DFT results

## amorphous In$_{16.5}$Zn$_{15.2}$Zr$_{9.5}$O$_{58.8}$
r2SCAN+rVV10 results
remark: a learned potential made the glass
average Z*(In): 3.29 e
average Z*(O): -2.27 e
average Z*(Zn): 2.13 e
average Z*(Zr): 4.98 e